Simulation summary

Zinc substituting for mercury in ordered Cd0.25Hg0.75Se0.75Te0.25 in R3m (1-in-12 replacement) was studied in BEEF-vdW (remark: doubtful: it includes the strain energy of another functional's geometry), where its energy of substitution equals -1.09 eV.